Simulation summary

Compound & Symmetry & Case & Theory & Remark & Work function [eV] \\
\hline
BaCaPt & P4/nmm & (100) surface, 11.8 Å film & HSE06 & - & 2.62 \\
Ga4 Mg1 Yb1 & P-6m2, no. 187 & (11-20) surface, 4.4 Å film & r2SCAN & doubtful: the cells may differ in a second way, such as a distortion that only some of them made, so their differences needn't come from the stated change & 3.94 \\